[r2SCAN on r2SCAN+rVV10 geometries] unsupported 8-cation-layer (101) slab cleaved from ferroelectric o-Hf0.5Zr0.5O2 (Pca21), P along c, Hf and Zr ordered on alternate planes, adsorption of 1 × (Cl⁻ on the positive side, H⁺ on the negative side) per 37 Å² (remark: not checked against measurements): E_surf (mean of both faces, relative to the crystal and free HCl at 0 K) = 1.17 J m-2, formation energy relative to monoclinic P21/c bulk and gas-phase HCl at 0 K = 389.9 meV per cation, E_rel of the parent crystal (reference: bulk monoclinic P21/c) = 54.6 meV per cation, reaction energy relative to the bare film per pair of charges added to the surfaces, with uptake of HCl (negative if favorable) = -3.598 eV
[one-shot HSE06 on r2SCAN+rVV10 orbitals and geometries] a free-standing (100) film of 6 cation layers cut from monoclinic (P21/c) HfO2, with 3 H2O taken up on each face per 27 Å² cell (remark: the same calculation in r2SCAN+rVV10 missed its lab check): E_surf (mean of both faces, relative to the crystal and free H2O at 0 K) = -0.23 J m-2, ΔE_ads per H2O vs. the bare slab (exothermic if negative) = -1.162 eV
[RPBE on rescaled PBEsol geometries] WSi2, (3 3 -2) surface, C11b structure, unreconstructed, vicinal to (110), second lowest-energy edge termination in PBEsol at midway chemical potentials, whose least coordinated atom is Si with 5 neighbours, stoichiometric (remark: not checked against measurements): E_surf = 2.21 J m-2
[LDA on r2SCAN+rVV10 geometries] unsupported 6-cation-layer slab model of the rutile (P42/mnm) TiO2 (100) surface, 2×2 supercell, 3 HCl adsorbed on each surface per 54 Å² cell (remark: not checked against measurements): E_surf (mean of both faces, relative to the crystal and free HCl at 0 K) = -0.03 J m-2, ΔE_ads per HCl vs. the bare slab (exothermic if negative) = -1.237 eV
[r2SCAN on r2SCAN+rVV10 geometries] free-standing (001) slab of monoclinic (P21/c) ZrO2 with 4 cation layers, H2O coverage of 2 per 27 Å² on each side (remark: the same calculation in r2SCAN+rVV10 missed its lab check): E_surf (mean of both faces, relative to the crystal and free H2O at 0 K) = -0.09 J m-2, ΔE_ads per H2O vs. the bare slab (exothermic if negative) = -1.380 eV
[r2SCAN+rVV10] a free-standing (100) film of 6 cation layers cut from rock salt (Fm-3m) ZnO, bare (remark: not checked against measurements): E_surf (mean of both faces) = 1.08 J m-2, E_rel (ref. bulk WZ, P63mc) = 352.5 meV per cation, energy of the crystal that it was cut from relative to the bulk wurtzite (P63mc) phase = 148.0 meV per cation, absolute difference in E_vac between the top and bottom surfaces = 0.01 eV
[PBEsol on r2SCAN+rVV10 geometries] a free-standing (0001) film of 4 cation layers cut from layered hexagonal (P63/mmc) GaN, indexed on a 3.3 × 3.3 × 4.7 Å cell, bare (remark: not checked against measurements): E_surf (mean of both faces) = 0.40 J m-2, E_rel (ref. bulk WZ, P63mc) = 588.6 meV per cation, energy of the crystal that it was cut from relative to the bulk wurtzite (P63mc) phase = 470.8 meV per cation, absolute difference in E_vac between the top and bottom surfaces = 0.03 eV